DFT results

Mg2CaCl6 (space group P-31m, No. 162) / r2SCAN meta-GGA / formation energy: -2.4 eV per atom